First-principles data

Compound, Method, Remark, Result
film of Al(111) on Pd4Se(110), r2SCAN+rVV10, -, work of separation 4.55 J/m²; closest atomic contact across the interface 2.46 Å; Φ(Al) − Φ(Pd4Se) -0.502 eV
film of Au(111) on PbTi3O7(001), r2SCAN+rVV10, this method failed a lab check: work of separation, work of separation 0.675 J/m²